DFT results

ωB97M-V/SMD//B3LYP-D4 run on the aqueous cleavage of the Si-O bond of Si(OSi(OH)3)(OH)2-OSi(OH)3 (a cluster model of SiO2) by H3PO4, 3 further explicit waters, etchant at 1 mol/L, associative path (remark: this method missed its lab check) finished: ΔE‡_elec(gas) contribution to ΔG‡ (25 °C) = 10.6 kJ mol⁻¹, ΔΔG‡_solv (continuum model, 25 °C) = -21.7 kJ mol⁻¹, zero-point energy contribution to the Gibbs free energy of activation at 25 °C = 9.5 kJ mol⁻¹, thermal correction to ΔH‡ at 25 °C (ZPE not included) = -6.7 kJ mol⁻¹, entropic barrier −TΔS‡ at 25 °C = 71.6 kJ mol⁻¹
ωB97M-V/SMD//B3LYP-D4 run on wet-etch step in which HF in water breaks the Ge-Si bond of the SiGe cluster model Ge(SiH3)F2-SiH3, 3 further explicit waters, etchant at 1 mol/L, direct path with no adduct (remark: this method missed its lab check; ωB97M-V's barriers for Ge and SiGe are far above those from measured etch rates) finished: ΔE‡_elec(gas) contribution to ΔG‡ (25 °C) = 149.3 kJ mol⁻¹, ΔΔG‡_solv (continuum model, 25 °C) = -34.0 kJ mol⁻¹, zero-point energy contribution to the Gibbs free energy of activation at 25 °C = -4.3 kJ mol⁻¹, thermal correction to ΔH‡ at 25 °C (ZPE not included) = 2.0 kJ mol⁻¹, entropic barrier −TΔS‡ at 25 °C = 48.1 kJ mol⁻¹
ωB97M-V/SMD//B3LYP-D4 run on oxidation of the Si-Ge bond in the SiGe cluster model SiH(GeH3)F-GeH3 by aqueous peracetic acid, 3 further explicit waters, etchant at 1 mol/L, multistep oxidation (remark: this method missed its lab check; ωB97M-V's barriers for Ge and SiGe are far above those from measured etch rates) finished: ΔE‡_elec(gas) contribution to ΔG‡ (25 °C) = 71.3 kJ mol⁻¹, ΔΔG‡_solv (continuum model, 25 °C) = -51.1 kJ mol⁻¹, zero-point energy contribution to the Gibbs free energy of activation at 25 °C = 0.5 kJ mol⁻¹, thermal correction to ΔH‡ at 25 °C (ZPE not included) = -1.2 kJ mol⁻¹, entropic barrier −TΔS‡ at 25 °C = 57.5 kJ mol⁻¹
ωB97M-V/SMD//B3LYP-D4 run on the aqueous cleavage of the In-N bond of In(OH)F(H2O)-NHIn(OH)2(H2O) (a cluster model of InN) by HF, 3 further explicit waters, etchant at 1 mol/L, a path on which the metal first binds the new group (remark: this method missed its lab check; the metal has fewer neighbors than in many solids, so may react far more easily than its film; the metal may hold too few waters; ωB97M-V's barriers on metals are below measured ones; forms with a further bridge, which can be much lower, were left out) finished: ΔE‡_elec(gas) contribution to ΔG‡ (25 °C) = 71.9 kJ mol⁻¹, ΔΔG‡_solv (continuum model, 25 °C) = -6.5 kJ mol⁻¹, zero-point energy contribution to the Gibbs free energy of activation at 25 °C = -6.7 kJ mol⁻¹, thermal correction to ΔH‡ at 25 °C (ZPE not included) = -1.5 kJ mol⁻¹, entropic barrier −TΔS‡ at 25 °C = 2.5 kJ mol⁻¹